Calculations on Ag2HgCl4 (I-4, no. 82) with r²SCAN+rVV10 shifted to the HSE06 gap yield a calculated energy difference ΔE (absorption onset minus band gap) of 0.66 eV, a direct optical absorption onset E_onset at 10 μm⁻¹ of 3.58 eV, an optical absorption coefficient for vertical transitions at a wavelength of 589 nm of 0.00 per μm and a photovoltaic efficiency limit of a 0.5 μm film from direct optical transitions of 9.7 %.

With r2SCAN, we obtain for Zr2NiSn (P2_1/m, no. 11) an optical reflectivity R at 450 nm of 44 %, an optical reflectivity R at 550 nm of 43 %, an optical reflectivity R at 633 nm of 44 % and an optical reflectivity R at 650 nm of 45 %.